First-principles data

r2SCAN predicts that Na2AgTl in Cmcm has a theoretical bandgap of 0.0 eV.